First-principles data

r2SCAN meta-GGA predicts that ZrMnPd$_{6}$ [P4/mmm] (remark: the magnetic order is undecided) has a net magnetization of 0.00 μB per atom.

r2SCAN meta-GGA gives SrCoMoN$_{3}$ [C2/m] (remark: the magnetic order is undecided) a net magnetization of 0.02 μB per atom.

r²SCAN+rVV10 gives InSnBSe5 [C2/m] a net magnetization of 0.00 μB per atom.

r²SCAN+rVV10 gives CsMnP [P4/nmm] a net magnetization of 0.00 μB per atom.